According to r²SCAN+rVV10, the cadmium tin bromide Cd₃SnBr₈ in R3̄m has a volume of 30.1 Å³ per atom. At the r²SCAN level, a disordered solid solution of Ti₁₋ₓHfₓ (x = 0.5) in P6₃/mmc shows a volume of 19.9 Å³ per atom. According to r²SCAN, a disordered solid solution of FeₓPb₁₋ₓPt₃ (x = 0.75) in Pm3̄m has a volume of 15.3 Å³ per atom. According to r²SCAN, a disordered solid solution of Ti₁₋ₓHfₓ (x = 0.25) in P6₃/mmc has a volume of 18.6 Å³ per atom.